formula & case & functional & remark & elastic constant C11 [GPa] & elastic constant C22 [GPa] & elastic constant C33 [GPa] & elastic constant C23 [GPa] & elastic constant C13 [GPa] & elastic constant C12 [GPa] \\
\hline
polar Pca2₁ phase of Hf0.5Zr0.5O2 with 12.5 cat.% Yb and compensating vacancies on 3.12% of O sites & fully relaxed, one Hf14Zr14Yb4O62 special quasirandom structure (SQS), single-domain, x_1 along the long axis and x_3 along P, with P referenced to fluorite & DFT (PBEsol) & not checked against measurements & 327 & 372 & 376 & 131 & 115 & 142 \\